DFT results

crystal; symmetry; functional; largest linear electro-optic coefficient [pm/V]; maximum n³r [pm/V]; maximum electro-optic figure of merit n³r/ε (ε along the field) [pm/V]
Ga2SiSe; I-42d; r²SCAN; 3.79; 139; 9.70
W2Se3S; P-6m2; r2SCAN and r2SCAN+rVV10; 0.16; 8.48; 0.60
silver aluminium oxide; Pna2_1; r²SCAN; 5.28; 40.6; 4.45
BiAuSeS; R3m; r2SCAN and r2SCAN+rVV10; 0.85; 24.2; 1.14
YBiV2O8; I-4m2; r²SCAN; 4.83; 42.9; 1.46
BiB2O4F; P3_2; r²SCAN; 3.63; 25.0; 1.79
LaY3Sc4O12; Pm; r²SCAN; 0.70; 6.34; 0.22
La2Ag2O2SeS; P4mm; r²SCAN; 0.90; 14.0; 0.88